Calculated properties

SG4 gives Ga2In2NAs3 (Cm, #8) an alloy formation enthalpy from the Cm parent compounds Ga4NAs3 and In4NAs3 of -20.48 meV atom⁻¹.